## Si2Te3, neutral Si vacancy (4-fold site) in a sheet, 30-atom cell
hybrid DFT (HSE06) results
electron work function: 4.77 eV

## CuPd₃Ba₃, slab model of the (001) surface, thickness t ≈ 15 Å (ordered-cell indices), Zn substitution at the outermost Pd sites
DFT-PBEsol results
electron work function: 2.66 eV

## LaIr2B2C (I4/mmm), (100) surface, 7.7 Å film
r2SCAN+SOC results
electron work function: 4.13 eV

## ZnScLa₂(110) surface (P4mm, #99), 10.0 Å thick film
rMS-RPBEl results
electron work function: 2.78 eV

## RuTi₄(112̄0) surface (R3̄m, #166), 4.4 Å thick film
TM results
electron work function: 4.27 eV

## TaHf₃Se₈ (P2/m, #10), free-standing 2D crystal, layer number N = 1
rev-vdW-DF2 results
electron work function: 5.17 eV

## AlSc₅Mg₄(110) surface (P4/mmm, #123), 5.0 Å thick film
DFT-PBEsol results
electron work function: 3.65 eV

## NbHf₂CN₂(100) surface (I4mm, #107), 9.5 Å thick film
DFT (r2SCAN) results
electron work function: 3.32 eV

## Ni₃Si₄(112̄0) surface (R3̄m, #166), 9.0 Å thick film
r2SCAN+rVV10 results
electron work function: 4.97 eV

## Zr2Co2Al (Immm), (010) surface, 15.6 Å film
r2SCAN+rVV10 results
electron work function: 4.28 eV

## Ag₅La₄Sr, slab model of the (110) surface, thickness: approx. 8 Å
BEEF-vdW results
electron work function: 3.13 eV

## CoSeBr (Pmmn, #59), free-standing 2D crystal, 2 monolayers
HISS results
remark: doubtful: this k-mesh is coarse for a metal
electron work function: 7.12 eV

## Sn2HgBi2 (P4/mbm), (100) surface, 12.9 Å film
optB86b-vdW results
remark: doubtful
electron work function: 4.17 eV

## AlZnZr₂(100) surface (I4/mmm, #139), 10.7 Å thick film
r2SCAN+SOC results
electron work function: 3.84 eV

## La2AsSb (P63/mmc), (11-20) surface, 11.0 Å film
r2SCAN+rVV10 results
electron work function: 3.51 eV

## AuPtCa₄, slab model of the (001) surface, roughly 11 angstroms thick, using the ordered phase's crystallographic axes
hybrid DFT (HSE06) results
electron work function: 2.92 eV